Simulation summary

monoclinic ZrO₂, Cl_O-Nb_Zr complex, charge +1, spin 1/2, on the O site with 3 Zr at a mean 2.09 Å, about C1 symmetry, nucleus: Cl with 1 Nb at 2.37 Å, 2 Zr at 2.45 to 2.62 Å and 3 O at 2.63 to 2.70 Å, part of the defect, 2.37 Å from the atom with the most spin
functional: HSE06
remark: the isotropic part lacks core polarization; in a test radical the isotropic part was over 25% off the all-electron value
smallest-magnitude principal value of the ³⁵Cl hyperfine tensor: -1.88 MHz
intermediate-magnitude principal value of the ³⁵Cl hyperfine tensor: -5.83 MHz
³⁵Cl A-tensor eigenvalue with the largest absolute value: -8.46 MHz